DFT results

* amorphous Si67Ba33 oxide: r2SCAN with HSE06's shift (remark: a learned potential made the glass) calculated Tauc gap 6.129 eV, refractive index at 633 nm 1.633
* amorphous Al62Ta31Zr7 oxide: r2SCAN with HSE06's shift (remark: a learned potential made the glass) calculated Tauc gap 5.091 eV, refractive index at 633 nm 1.896
* amorphous Si94B6 oxide: r2SCAN with HSE06's shift (remark: a learned potential made the glass) calculated Tauc gap 8.222 eV, refractive index at 633 nm 1.462
* amorphous Hf61La39 oxide: r2SCAN with HSE06's shift (remark: a learned potential made the glass) calculated Tauc gap 5.469 eV, refractive index at 633 nm 2.073
* Ge$_{41}$Sb$_{23}$Se$_{36}$ glass: r2SCAN with HSE06's shift (remark: a learned potential made the glass; this method failed a lab check: Tauc gap, between like materials) calculated Tauc gap 0.351 eV
* Si$_{7}$P$_{11}$Se$_{82}$ glass: r2SCAN with HSE06's shift (remark: a learned potential made the glass; this method failed a lab check: Tauc gap, between like materials) calculated Tauc gap 1.593 eV
* amorphous In52Ga34W14 oxide: r2SCAN with HSE06's shift (remark: a learned potential made the glass) calculated Tauc gap 3.210 eV, refractive index at 633 nm 2.026
* amorphous Zr64Al36 oxide: r2SCAN with HSE06's shift (remark: a learned potential made the glass) calculated Tauc gap 5.319 eV, refractive index at 633 nm 2.051
* Ge$_{20}$Si$_{13}$Te$_{67}$ glass: r2SCAN with HSE06's shift (remark: a learned potential made the glass; this method failed a lab check: Tauc gap, between like materials) calculated Tauc gap 0.735 eV
* Ge$_{24}$As$_{25}$Te$_{51}$ glass: r2SCAN with HSE06's shift (remark: a learned potential made the glass; this method failed a lab check: Tauc gap, between like materials) calculated Tauc gap 0.648 eV
* amorphous Hf82La12Y6 oxide: r2SCAN with HSE06's shift (remark: a learned potential made the glass) calculated Tauc gap 5.460 eV, refractive index at 633 nm 2.080
* Si$_{0.95}$Y$_{0.05}$O$_{0.267}$N$_{1.139}$ glass: r2SCAN with HSE06's shift (remark: a learned potential made the glass) calculated Tauc gap 4.570 eV, refractive index at 633 nm 1.980
* Al$_{0.51}$Ba$_{0.27}$Si$_{0.16}$Hf$_{0.06}$O$_{0.8}$N$_{0.45}$ glass: r2SCAN with HSE06's shift (remark: a learned potential made the glass) calculated Tauc gap 4.182 eV, refractive index at 633 nm 1.879
* 70.6HfO$_{2}$·22.5SiO$_{2}$·7Al$_{2}$O$_{3}$ glass: r2SCAN with HSE06's shift (remark: a learned potential made the glass) calculated Tauc gap 5.743 eV, refractive index at 633 nm 1.921
* 50HfO$_{2}$·50SiO$_{2}$ glass: r2SCAN with HSE06's shift (remark: a learned potential made the glass) calculated Tauc gap 5.897 eV, refractive index at 633 nm 1.788
* 74HfO$_{2}$·21ZrO$_{2}$·5TiO$_{2}$ glass: r2SCAN with HSE06's shift (remark: a learned potential made the glass) calculated Tauc gap 4.592 eV, refractive index at 633 nm 2.138
* amorphous Ge22Te62Se16: r2SCAN with HSE06's shift (remark: a learned potential made the glass; this method failed a lab check: Tauc gap, between like materials) calculated Tauc gap 0.605 eV
* Sn$_{9}$Ge$_{21}$Te$_{5}$Se$_{65}$ glass: r2SCAN with HSE06's shift (remark: a learned potential made the glass; this method failed a lab check: Tauc gap, between like materials) calculated Tauc gap 1.324 eV
* 30.7Nb$_{2}$O$_{5}$·57.1TiO$_{2}$·12.1La$_{2}$O$_{3}$ glass: r2SCAN with HSE06's shift (remark: a learned potential made the glass) calculated Tauc gap 4.221 eV, refractive index at 633 nm 2.250
* Si$_{0.66}$Sr$_{0.26}$B$_{0.08}$O$_{0.73}$N$_{0.647}$ glass: r2SCAN with HSE06's shift (remark: a learned potential made the glass) calculated Tauc gap 5.035 eV, refractive index at 633 nm 1.772
* 57ZrO$_{2}$·33BaO·10TiO$_{2}$ glass: r2SCAN with HSE06's shift (remark: a learned potential made the glass) calculated Tauc gap 4.903 eV, refractive index at 633 nm 2.012
* amorphous Hf48Al40Zr12 oxide: r2SCAN with HSE06's shift (remark: a learned potential made the glass) calculated Tauc gap 5.612 eV, refractive index at 633 nm 1.977
* amorphous Si38Se41Te21: r2SCAN with HSE06's shift (remark: a learned potential made the glass; this method failed a lab check: Tauc gap, between like materials) calculated Tauc gap 1.993 eV
* 14PbO·86TeO$_{2}$ glass: r2SCAN with HSE06's shift (remark: a learned potential made the glass) calculated Tauc gap 3.630 eV, refractive index at 633 nm 2.211
* amorphous Si63Ba22Al15 oxynitride with 19% N: r2SCAN with HSE06's shift (remark: a learned potential made the glass) calculated Tauc gap 5.195 eV, refractive index at 633 nm 1.668
* amorphous Sn57Ga23Ge20 oxide: r2SCAN with HSE06's shift (remark: a learned potential made the glass) calculated Tauc gap 2.618 eV, refractive index at 633 nm 1.987
* 43Ta$_{2}$O$_{5}$·51.9TiO$_{2}$·5.2Nb$_{2}$O$_{5}$ glass: r2SCAN with HSE06's shift (remark: a learned potential made the glass) calculated Tauc gap 4.300 eV, refractive index at 633 nm 2.227
* Si$_{0.6}$Al$_{0.25}$B$_{0.15}$O$_{0.863}$N$_{0.625}$ glass: r2SCAN with HSE06's shift (remark: a learned potential made the glass) calculated Tauc gap 5.323 eV, refractive index at 633 nm 1.736
* non-crystalline SiAlON (24.4 at.% Si, 17 at.% Al, 26.9 at.% O and 31.6 at.% N): r2SCAN with HSE06's shift (remark: a learned potential made the glass) calculated Tauc gap 5.032 eV, refractive index at 633 nm 1.851
* Ge$_{18}$Te$_{27}$Se$_{29}$S$_{26}$ glass: r2SCAN with HSE06's shift (remark: a learned potential made the glass; this method failed a lab check: Tauc gap, between like materials) calculated Tauc gap 1.024 eV
* Ge$_{37}$Se$_{13}$S$_{50}$ glass: r2SCAN with HSE06's shift (remark: a learned potential made the glass; this method failed a lab check: Tauc gap, between like materials) calculated Tauc gap 2.055 eV
* 78Al$_{2}$O$_{3}$·22P$_{2}$O$_{5}$ glass: r2SCAN with HSE06's shift (remark: a learned potential made the glass) calculated Tauc gap 6.248 eV, refractive index at 633 nm 1.605